According to PBE, the (11-20) surface of HfWC [P3m1] (7.7 Å film) has a work function of 3.5 eV.